LDA run on NaSbSr in F-43m, #216 (remark: doubtful) finished: harmonic mean of the directional hole effective masses = 3.481 m_e
r²SCAN run on RbKCu2C4 in Pmmm, 2 + 2 superlattice finished: harmonic mean of the directional hole effective masses = 1.280 m_e, median of the energy distribution of optical transitions = 4.413 eV